First-principles data

Compound & Case & Method & Remark & Optical permittivity along a & Optical permittivity along b & Optical permittivity along c \\
\hline
Na/F co-doped SrHfO$_{3}$ perovskite (1 Na replacing Sr and 1 F replacing O per 8 f.u.) & min-energy config. found, stress = 0, SG Pm, axes a$_{pc}$ ≤ b$_{pc}$ ≤ c$_{pc}$ & PBEsol on r2SCAN+rVV10 geometries & this method missed its lab check & 4.36 & 4.23 & 4.35 \\
rutile TiO$_{2}$ with 1 Ti replaced by Er and 1 interstitial hydrogen in a supercell of 16 formula units & lowest-energy config. found, stress = 0, SG P1, ideal rutile axes, a ≤ b & PBEsol on r2SCAN+rVV10 geometries & this method missed its lab check; the rutile cell can't hold a distortion that may lower it & 6.85 & 6.88 & 8.08 \\
SrZrO$_{3}$–BaZrO$_{3}$ perovskite superlattice with (111) orientation & 1 and 1 cation planes in turn, stress-free, space group Pmn21, pseudocubic axes a ≤ b ≤ c & LDA & the same calculation in PBEsol on the r2SCAN+rVV10 structure missed its lab check & 4.79 & 4.82 & 4.82 \\
anatase TiO$_{2}$ co-doped with 1 Ga and 1 Sb on Ti sites per 16 formula units & stress-free Pm cell, most stable ordering found, in the frame of the ideal anatase cell with a ≤ b & PBEsol on r2SCAN+rVV10 geometries & this method missed its lab check & 6.41 & 6.36 & 5.96 \\
(In, Cl) co-doped anatase TiO$_{2}$ (1 In_Ti + 1 Cl_O in 16 f.u.) & stress-free Pm cell, most stable ordering found, in the frame of the ideal anatase cell with a ≤ b & PBEsol on r2SCAN+rVV10 geometries & this method missed its lab check & 6.75 & 6.42 & 6.12 \\
Sr/Zr co-doped CaTiO$_{3}$ perovskite (1 Sr replacing Ca and 1 Zr replacing Ti per 8 f.u.) & single quasirandom supercell with P1 symmetry at zero stress, pseudocubic axes a, b, c from shortest to longest & LDA & the same calculation in PBEsol on the r2SCAN+rVV10 structure missed its lab check & 6.03 & 6.00 & 5.98 \\
a (111) superlattice of perovskite BaTiO3 and CaTiO3 & 2 and 2 cation planes in turn, stress-free, space group R3, pseudocubic axes a ≤ b ≤ c & LDA & the same calculation in PBEsol on the r2SCAN+rVV10 structure missed its lab check & 6.20 & 6.20 & 6.20 \\
rutile TiO$_{2}$ supercell (16 formula units) with 1 Bi and 1 Ta substituting for Ti atoms & lowest-energy config. found, stress = 0, SG C2, ideal rutile axes, a ≤ b & LDA & the same calculation in PBEsol on the r2SCAN+rVV10 structure missed its lab check; the rutile cell can't hold a distortion that may lower it & 7.56 & 7.56 & 8.78 \\